Computed values

We ran LAK on r2SCAN geometries on a Zn atom (with a share of the trapped electrons; neighbours O at 1.92, 2.03 and 2.09 Å; nearest metal Zn at 2.58 Å; 1.6 Å from the defect) at an O vacancy (charge 0; the missing O was bonded to 3 In and 2 Zn; nearest metals Zn at 1.6 Å, In at 1.9 Å, In at 2.4 Å, Zn at 2.4 Å and In at 2.7 Å) in In-Zn-O in the amorphous phase (In:Zn at. ratio 1:2) (remark: such values missed their lab check; a learned potential made the glass; includes a lasting rearrangement of the glass; the sign means little, as η is near 1) and found that its quadrupole coupling C_Q of ⁶⁷Zn is -14.3 MHz and its field-gradient asymmetry η is 0.90.
When a Zn atom (bonded to 4 O; 3.88 Å from the defect) at an O vacancy (charge 0; the missing O was bonded to 2 Ga and 2 Zn; nearest metals Ga at 1.5 Å, Zn at 1.6 Å, Zn at 2.3 Å, Ga at 2.7 Å and Ga at 3.5 Å) in amorphous In-Ga-Zn oxide (In:Ga:Zn = 1:3:6) is calculated with HSE06 on r2SCAN geometries (remark: such values missed their lab check; a learned potential made the glass), the quadrupole coupling C_Q of ⁶⁷Zn is -26.7 MHz.
When a Zn atom (bonded to 4 O; 3.46 Å from the defect) at an O vacancy with one H 3.5 Å away (charge -1; as H on metal; the missing O was bonded to 3 In and 1 Ga; the metals nearest to the vacant site are In at 1.6 Å, In at 1.8 Å, In at 2.2 Å, Zn at 3.5 Å and Ga at 3.6 Å) in InGaZnO$_{4}$ with an amorphous structure is calculated with DFT-r2SCAN (remark: such values missed their lab check; a learned potential made the glass; metals trap two of the electrons, and in HSE06 such forms are almost never as stable as charge +1), the quadrupole coupling C_Q of ⁶⁷Zn is -14.2 MHz and the field-gradient asymmetry η is 0.60.
When a Zn atom (bonded to 3 O; to 4 O without the defect; 2.60 Å from the defect) at an O vacancy (charge 0; the missing O was bonded to 5 Zn; nearest metals Zn at 1.9 Å, Zn at 2.0 Å, Zn at 2.1 Å, Zn at 2.4 Å and Zn at 2.6 Å) in Ga-Zn-O in the amorphous phase (Ga:Zn at. ratio 1:5) is calculated with DFT-r2SCAN (remark: such values missed their lab check; a learned potential made the glass), the quadrupole coupling C_Q of ⁶⁷Zn is 49.9 MHz and the field-gradient asymmetry η is 0.23.
We ran LAK on r2SCAN geometries on a Zn atom (bonded to 5 O; 3.85 Å from the defect) at an O vacancy holding two H (charge +2; as one H on metal and a hydroxyl; the missing O was bonded to 4 In; nearest metals In at 1.9 Å, In at 2.0 Å, In at 2.4 Å, In at 2.6 Å and In at 3.3 Å) in In-Zn-O in the amorphous phase (In:Zn at. ratio 2:1) (remark: such values missed their lab check; a learned potential made the glass; includes a lasting rearrangement of the glass) and found that its quadrupole coupling C_Q of ⁶⁷Zn is -15.7 MHz.
When a Zn atom (bonded to 5 O; to 6 O without the defect; 2.47 Å from the defect) at an O vacancy (charge +2; the missing O was bonded to 2 In and 2 Zn; nearest metals In at 2.2 Å, Zn at 2.5 Å, Zn at 2.5 Å, Zn at 2.9 Å and Zn at 3.2 Å) in amorphous InGaZnO_x (In/Ga/Zn molar ratio 5/1/6) is calculated with LAK on r2SCAN geometries (remark: such values missed their lab check; a learned potential made the glass; includes a lasting rearrangement of the glass), the quadrupole coupling C_Q of ⁶⁷Zn is 15.9 MHz.
We ran DFT-r2SCAN on a Zn atom (bonded to 4 O; 3.65 Å from the defect) at interstitial H (charge -1; as H on metal; nearest metals Zn at 1.6 Å, In at 1.9 Å, Zn at 2.7 Å, Zn at 3.0 Å and Zn at 3.1 Å) in amorphous In-Zn oxide (In:Zn = 1:3) (remark: such values missed their lab check; a learned potential made the glass; usually not the lowest form at this charge) and found that its quadrupole coupling C_Q of ⁶⁷Zn is -16.3 MHz and its field-gradient asymmetry η is 0.82.
When a Zn atom (bonded to 4 O; 3.35 Å from the defect) at interstitial H (charge -1; as a hydroxyl; nearest metals Zn at 2.3 Å, Zn at 2.7 Å, Zn at 2.7 Å, Ga at 2.8 Å and In at 2.8 Å) in amorphous InGaZnO_x (In/Ga/Zn molar ratio 1/1/4) is calculated with HSE06 on r2SCAN geometries (remark: such values missed their lab check; a learned potential made the glass; metals trap two of the electrons, and in HSE06 such forms are almost never as stable as charge +1; includes a lasting rearrangement of the glass), the quadrupole coupling C_Q of ⁶⁷Zn is 26.0 MHz.
When a Zn atom (bonded to 5 O at 2.00 to 2.10 Å) in Ga-Zn-O in the amorphous phase (Ga:Zn at. ratio 1:2) (defect-free, quenched sample 3) is calculated with DFT-r2SCAN (remark: such values missed their lab check; a learned potential made the glass), the quadrupole coupling C_Q of ⁶⁷Zn is 19.6 MHz and the field-gradient asymmetry η is 0.45.
When a Zn atom (bonded to 4 O; 3.37 Å from the defect) at interstitial H (charge -1; as a hydroxyl; nearest metals Zn at 2.4 Å, Zn at 2.4 Å, Zn at 2.4 Å, Zn at 2.6 Å and Zn at 2.7 Å) in amorphous In-Zn oxide (In:Zn = 1:5) is calculated with LAK on r2SCAN geometries (remark: such values missed their lab check; a learned potential made the glass; metals trap two of the electrons, and in HSE06 such forms are almost never as stable as charge +1; includes a lasting rearrangement of the glass), the quadrupole coupling C_Q of ⁶⁷Zn is 22.1 MHz.
When a Zn atom (bonded to 4 O at 1.89 to 2.41 Å) in Ga-Zn-O in the amorphous phase (Ga:Zn at. ratio 2:1) (defect-free, quenched sample 7) is calculated with HSE06 on r2SCAN geometries (remark: such values missed their lab check; a learned potential made the glass), the quadrupole coupling C_Q of ⁶⁷Zn is 35.4 MHz.
When a Zn atom (bonded to 4 O; to 5 O without the defect; 2.52 Å from the defect) at an O vacancy (charge 0; the missing O was bonded to 2 In, 1 Ga and 1 Zn; nearest metals In at 2.3 Å, In at 2.4 Å, Zn at 2.5 Å, Ga at 3.0 Å and Zn at 3.2 Å) in amorphous InGaZnO_x (In/Ga/Zn molar ratio 2/1/3) is calculated with HSE06 on r2SCAN geometries (remark: such values missed their lab check; a learned potential made the glass), the quadrupole coupling C_Q of ⁶⁷Zn is -30.1 MHz.
When a Zn atom (bonded to 4 O; 3.34 Å from the defect) at an O vacancy with one H 2.5 Å away (charge -1; as H on metal; the missing O was bonded to 1 Ga and 2 Zn; the metals nearest to the vacant site are Ga at 1.6 Å, Zn at 1.7 Å, Zn at 2.2 Å, Ga at 2.9 Å and Ga at 3.3 Å) in Ga-Zn-O in the amorphous phase (Ga:Zn at. ratio 1:1) is calculated with DFT-r2SCAN (remark: such values missed their lab check; a learned potential made the glass; metals trap two of the electrons), the quadrupole coupling C_Q of ⁶⁷Zn is 21.0 MHz and the field-gradient asymmetry η is 0.76.
When a Zn atom (bonded to 4 O; to 5 O without the defect; 3.33 Å from the defect) at interstitial H (charge -1; as H on metal; nearest metals In at 1.8 Å, In at 2.0 Å, Ga at 3.2 Å, Zn at 3.3 Å and Ga at 3.5 Å) in amorphous InGaZnO_x (In/Ga/Zn molar ratio 3/1/1) is calculated with LAK on r2SCAN geometries (remark: such values missed their lab check; a learned potential made the glass; usually not the lowest form at this charge), the quadrupole coupling C_Q of ⁶⁷Zn is -19.7 MHz.
When a Zn atom (neighbours O at 1.91, 2.01 and 2.05 Å; H at 1.67 Å; nearest metal Zn at 2.66 Å; 1.67 Å from the defect) at an O vacancy with one H 4.0 Å away (charge -1; as H on metal; the missing O was bonded to 2 In and 2 Zn; the metals nearest to the vacant site are In at 1.3 Å, In at 1.7 Å, In at 2.8 Å, Zn at 3.8 Å and Ga at 3.8 Å) in amorphous In-Ga-Zn oxide (In:Ga:Zn = 3:1:2) is calculated with DFT-r2SCAN (remark: such values missed their lab check; a learned potential made the glass; metals trap two of the electrons, and in HSE06 such forms are almost never as stable as charge +1; the sign means little, as η is near 1), the quadrupole coupling C_Q of ⁶⁷Zn is -21.6 MHz and the field-gradient asymmetry η is 0.95.
When a Zn atom (bonded to 5 O at 2.02 to 2.27 Å) in amorphous InGaZnO_x (In/Ga/Zn molar ratio 10/1/1) (defect-free, quenched sample 6) is calculated with HSE06 on r2SCAN geometries (remark: such values missed their lab check; a learned potential made the glass), the quadrupole coupling C_Q of ⁶⁷Zn is 16.7 MHz.
When a Zn atom (neighbours O at 1.88, 2.03, 2.03 and 2.15 Å; nearest metal Ga at 2.82 Å; 2.36 Å from the defect) at an O vacancy (charge +2; the missing O was bonded to 1 Ga and 2 Zn; nearest metals Ga at 2.2 Å, Zn at 2.4 Å, Zn at 2.6 Å, Ga at 3.2 Å and Ga at 3.5 Å) in amorphous InGaZnO_x (In/Ga/Zn molar ratio 1/4/1) is calculated with DFT-r2SCAN (remark: such values missed their lab check; a learned potential made the glass; includes a lasting rearrangement of the glass), the quadrupole coupling C_Q of ⁶⁷Zn is 50.4 MHz and the field-gradient asymmetry η is 0.39.
When a Zn atom (bonded to 4 O at 1.91 to 2.04 Å) in amorphous InGaZnO_x (In/Ga/Zn molar ratio 2/3/1) (defect-free, quenched sample 4) is calculated with HSE06 on r2SCAN geometries (remark: such values missed their lab check; a learned potential made the glass), the quadrupole coupling C_Q of ⁶⁷Zn is 20.6 MHz.
We ran DFT-r2SCAN on a Zn atom (bonded to 4 O; 3.88 Å from the defect) at interstitial H (charge +1; as a hydroxyl; nearest metals Zn at 2.2 Å, Zn at 2.6 Å, Ga at 2.7 Å, Ga at 2.8 Å and In at 2.9 Å) in amorphous InGaZnO_x (In/Ga/Zn molar ratio 1/2/1) (remark: such values missed their lab check; a learned potential made the glass) and found that its quadrupole coupling C_Q of ⁶⁷Zn is 17.5 MHz and its field-gradient asymmetry η is 0.89.
We ran DFT-r2SCAN on a Zn atom (bonded to 4 O; 3.94 Å from the defect) at an O vacancy with one H 2.2 Å away (charge -1; as H on metal; the missing O was bonded to 3 In and 1 Ga; the metals nearest to the vacant site are Ga at 1.6 Å, In at 2.2 Å, In at 2.5 Å, In at 2.5 Å and Ga at 3.4 Å) in amorphous InGaZnO_x (In/Ga/Zn molar ratio 2/1/2) (remark: such values missed their lab check; a learned potential made the glass; it may ionize in a larger cell; metals trap two of the electrons, and in HSE06 such forms are almost never as stable as charge +1) and found that its quadrupole coupling C_Q of ⁶⁷Zn is -23.4 MHz and its field-gradient asymmetry η is 0.33.
We ran DFT-r2SCAN on a Zn atom (bonded to 4 O; 2.71 Å from the defect) at interstitial H (charge -1; as a hydroxyl; nearest metals Ga at 2.4 Å, In at 2.5 Å, Ga at 2.7 Å, Zn at 2.7 Å and In at 2.7 Å) in amorphous InGaZnO_x (In/Ga/Zn molar ratio 2/1/1) (remark: such values missed their lab check; a learned potential made the glass; metals trap two of the electrons, and in HSE06 such forms are almost never as stable as charge +1; includes a lasting rearrangement of the glass) and found that its quadrupole coupling C_Q of ⁶⁷Zn is -29.8 MHz and its field-gradient asymmetry η is 0.76.
We ran LAK on r2SCAN geometries on a Zn atom (bonded to 3 O; 3.65 Å from the defect) at interstitial H (charge +1; as a hydroxyl; nearest metals Zn at 2.4 Å, Zn at 2.6 Å, Ga at 2.6 Å, In at 2.8 Å and Ga at 2.8 Å) in amorphous In-Ga-Zn oxide (In:Ga:Zn = 1:1:2) (remark: such values missed their lab check; a learned potential made the glass) and found that its quadrupole coupling C_Q of ⁶⁷Zn is 54.4 MHz.
We ran DFT-r2SCAN on a Zn atom (bonded to 4 O; 1.88 Å from the defect) at an O vacancy with one H 6.8 Å away (charge +1; as H on metal; the missing O was bonded to 2 In, 1 Ga and 1 Zn; the metals nearest to the vacant site are Zn at 1.9 Å, In at 1.9 Å, Ga at 2.3 Å, In at 2.5 Å and In at 3.4 Å) in amorphous In-Ga-Zn oxide (In:Ga:Zn = 3:2:1) (remark: such values missed their lab check; a learned potential made the glass; includes a lasting rearrangement of the glass) and found that its quadrupole coupling C_Q of ⁶⁷Zn is 29.7 MHz and its field-gradient asymmetry η is 0.61.
We ran DFT-r2SCAN on a Zn atom (bonded to 4 O at 1.95 to 2.07 Å) (the higher in coupling of 2 such) in In-Zn-O in the amorphous phase (In:Zn at. ratio 1:1) (defect-free, quenched sample 5) (remark: such values missed their lab check; a learned potential made the glass) and found that its quadrupole coupling C_Q of ⁶⁷Zn is -16.1 MHz and its field-gradient asymmetry η is 0.29.